Formula & Space group & Case & Method & Remark & Result \\
\hline
CrTiCN & P4/mmm & -3% uniaxial strain along [100] & DFT (LDA) & not the ground state & density of states within about 0.2 eV of the Fermi level 0.842 states/eV per atom; mean Fermi velocity 3.134 10⁵ m/s; spin polarisation near the Fermi level 36.96 %; largest spin moment on one atom 1.068 μB; energy relative to the unstrained cell 9.558 meV/atom \\
CdZnSe$_2$ & P$\bar{4}$m2 & - & MACE-MPA-0 (machine-learned potential) & - & shear modulus (Hill average) 17.82 GPa; Young's modulus (Hill average) 47.48 GPa; elastic constant C11 76.95 GPa; elastic constant C12 21.73 GPa; elastic constant C13 40.99 GPa; elastic constant C33 63.96 GPa \\
BaMg$_2$P$_2$ & P$\bar{3}$m1 & +2.25% biaxial strain in the (0001) plane & optB88-vdW & doubtful: the cell isn't fully relaxed & hole mass (harmonic mean over directions) 0.340 m_e; energy relative to the unstrained cell 8.178 meV/atom; mean in-plane stress, positive in tension 2.324 GPa \\
MnS$_2$ & Fd$\bar{3}$m & +1.5% uniaxial strain along [111] & DFT-PBE & - & net magnetic moment 0.96 μB/atom \\
In$_4$Ga$_4$P$_5$As$_3$ & Cm & Cm order with 58% unlike pairs & DFT (LDA) & doubtful: it includes the strain energy of another functional's geometry & formation energy -0.25 eV/atom \\
HfNi$_5$ & F$\bar{4}$3m & - & DFT-PBE & doubtful & spin polarisation near the Fermi level -16.07 %; largest spin moment on one atom 0.197 μB \\
Pt7NiGe4Si4 & Pm & - & DFT-PBEsol & doubtful: it includes the strain energy of another functional's geometry & formation energy -0.58 eV/atom \\
Co2Si & Pnma & spins alternating (010) planes & DFT (LDA) & doubtful: it includes the strain energy of another functional's geometry & energy relative to the ferromagnetic start 2.72 meV per Co atom \\